First-principles data

Pd<sub>2</sub>FeO<sub>6</sub> (P3)
functional: r²SCAN+U
net magnetic moment μ: 0.11 μB per atom

Ho5Ni3Be (C2/m)
functional: DFT-r2SCAN
remark: 4f moments left out
net magnetic moment μ: 0.05 μB per atom

PaKF<sub>6</sub> (Fm-3m)
functional: DFT-r2SCAN
net magnetic moment μ: 0.00 μB per atom

MoCrNa<sub>2</sub>S<sub>4</sub> (P3m1)
functional: r²SCANh
net magnetic moment μ: 0.00 μB per atom

SrGaSnH (P3m1)
functional: DFT-HSE06
net magnetic moment μ: 0.00 μB per atom

La<sub>2</sub>TeCl<sub>2</sub> (R-3m)
functional: r²SCAN+rVV10
net magnetic moment μ: 0.00 μB per atom

WVSe<sub>2</sub>Cl<sub>2</sub> (P3m1)
functional: r²SCAN+rVV10
net magnetic moment μ: 0.00 μB per atom

MoVPb<sub>2</sub>O<sub>6</sub> (P2<sub>1</sub>/c)
functional: r²SCAN+U
net magnetic moment μ: 0.00 μB per atom

ZnCo<sub>8</sub>Fe<sub>14</sub>Zr<sub>6</sub> (R3m)
functional: DFT-r2SCAN
net magnetic moment μ: 1.54 μB per atom

AlTlSi<sub>2</sub>O<sub>6</sub> (I4/mcm)
functional: r²SCAN+rVV10
net magnetic moment μ: 0.00 μB per atom

HfNF (P4/nmm)
functional: DFT-r2SCAN
net magnetic moment μ: 0.00 μB per atom

ScNiPr<sub>2</sub>O<sub>6</sub> (P2<sub>1</sub>/c)
functional: DFT-r2SCAN
remark: 4f moments left out; the magnetic order is undecided
net magnetic moment μ: 0.10 μB per atom

Ga<sub>3</sub>SrTe<sub>4</sub> (P-6m2)
functional: r²SCAN+rVV10
net magnetic moment μ: 0.00 μB per atom

Al<sub>2</sub>La<sub>3</sub>Ge<sub>2</sub> (Immm)
functional: DFT-r2SCAN
net magnetic moment μ: 0.00 μB per atom

YAuTl (P-62m)
functional: DFT-r2SCAN
net magnetic moment μ: 0.00 μB per atom

AlZr<sub>2</sub>C MAX phase
functional: DFT-r2SCAN
net magnetic moment μ: 0.00 μB per atom